Calculated properties

LAK + Landauer transport run on Al-decorated Σ5 (210)[001] symmetric tilt GB in face-centred cubic Rh, substitutional (Rh replaced), solute loading 3.1 atoms per nm² (remark: the same calculation in r2SCAN missed its lab check on pure metals' clean boundaries; may not be converged) finished: specific resistance added to the clean boundary's = 0.207 fΩ m², specific resistance = 0.509 fΩ m², mean electron reflection probability = 54.7 %, Landauer conductance per area = 1.074 ×10¹⁵ S/m²
PBEsol + Landauer transport run on P substituting for Sc at the Σ11 (113)[1-10] symmetric tilt grain boundary in L12 Al3Sc, number of solute atoms per unit GB area = 0.9 nm⁻² (remark: the same calculation in r2SCAN missed its lab check on pure metals' clean boundaries; may not be converged) finished: specific resistance added to the clean boundary's = -0.22 fΩ m², specific resistance = 1.50 fΩ m², mean electron reflection probability = 46.2 %, Landauer conductance per area = 0.3090 ×10¹⁵ S/m²
r²SCAN + Landauer transport run on Cl-decorated asymmetric Σ75 (3 -4 0)/(2 -11 10) grain boundary (52.2°) in bcc Mo, most stable arrangement found, 2.69 solute atoms per nm² (remark: this method missed its lab check on pure metals' clean boundaries; the solute changed the boundary's structure) finished: specific resistance added to the clean boundary's = 0.212 fΩ m², specific resistance = 1.16 fΩ m², mean electron reflection probability (incident from the (3 -4 0) grain) = 58.0 %, mean electron reflection probability (incident from the (2 -11 10) grain) = 57.3 %, Landauer conductance per area = 0.4985 ×10¹⁵ S/m²
r²SCAN + Landauer transport run on P at the Σ9 (221)[1-10] symmetric tilt grain boundary in fcc Ir, at interstitial sites, 1.13 atoms nm⁻² of solute (remark: this method missed its lab check on pure metals' clean boundaries; may not be converged) finished: specific resistance added to the clean boundary's = 0.029 fΩ m², specific resistance = 0.664 fΩ m², mean electron reflection probability = 56.5 %, Landauer conductance per area = 0.8516 ×10¹⁵ S/m²
PBEsol + Landauer transport run on interstitially dissolved B at the Σ3 (111)[1-10] symmetric tilt grain boundary in CsCl-type RuAl, number of solute atoms per unit GB area = 1.62 nm⁻² (remark: the same calculation in r2SCAN missed its lab check on pure metals' clean boundaries; the solute changed the boundary's structure; may not be converged) finished: specific resistance added to the clean boundary's = 0.18 fΩ m², specific resistance = 1.68 fΩ m², mean electron reflection probability = 69.9 %, Landauer conductance per area = 0.4161 ×10¹⁵ S/m²
r²SCAN + Landauer transport run on H at the (20-21)[1-210] symmetric tilt grain boundary in hcp Ru, interstitial, 1.39 solute atoms per nm² (remark: this method missed its lab check on pure metals' clean boundaries; may not be converged) finished: specific resistance added to the clean boundary's = 0.008 fΩ m², specific resistance = 0.475 fΩ m², mean electron reflection probability = 41.6 %, Landauer conductance per area = 0.8767 ×10¹⁵ S/m²
r²SCAN + Landauer transport run on substitutional S on the Al site at the Σ7(321)[-111] symmetric tilt grain boundary in CsCl-type NiAl, number of solute atoms per unit GB area = 1.09 nm⁻² (remark: this method missed its lab check on pure metals' clean boundaries; may not be converged) finished: specific resistance added to the clean boundary's = -0.022 fΩ m², specific resistance = 0.717 fΩ m², mean electron reflection probability = 42.8 %, Landauer conductance per area = 0.5967 ×10¹⁵ S/m²
PBEsol + Landauer transport run on Ag at the Σ5 (001) twist grain boundary in fcc Cu, substituting for Cu, 1.56 solute atoms per nm² (remark: the same calculation in r2SCAN missed its lab check on pure metals' clean boundaries; may not be converged) finished: specific resistance added to the clean boundary's = 0.001 fΩ m², specific resistance = 0.162 fΩ m², mean electron reflection probability = 15.2 %, Landauer conductance per area = 0.9414 ×10¹⁵ S/m²